- RaSb2O6 (P-31m), -1.5% biaxial strain in the (0001) plane: HSE (0001) out-of-plane strain 1.304 %
- TiAgGa (#194), under biaxial strain of +1.5% in the (0001) plane: r²SCAN (0001) out-of-plane strain -1.103 %
- Sc4PdNi3 (#166), under biaxial strain of -2% in the (0001) plane: r²SCAN (0001) out-of-plane strain 2.020 %
- PdNi2InSb (#156), under biaxial strain of +3% in the (0001) plane: r²SCAN (0001) out-of-plane strain -1.714 %